Computed values

gaseous Cr(C6H6)(CO)2⁺, quartet, cation of: (benzene)dicarbonylchromium
functional: ωB97M-V//ωB97X-D3(BJ)
Eel(S = 5/2) − Eel(S = 3/2): 0.30 eV